GeCSi6 (Cm), (010) facet, slab thickness = 9.1 Å by r2SCAN → surface energy per unit area 1.3 J/m^2
TiSi3C4 (P3m1), (11-20) facet, slab thickness = 6.3 Å by PBEsol → surface energy per unit area 2.4 J/m^2
fluorite-type PtAl2 (Fm-3m), (111) surface, 13.6 Å film by PBE (remark: doubtful: it includes the strain energy of another functional's geometry) → surface energy per unit area 1.2 J/m^2
alpha-ThSi2-type lanthanum disilicide, (100) facet, slab thickness = 4.3 Å by PET-OMAD-S (machine-learned potential) → surface energy per unit area 0.9 J/m^2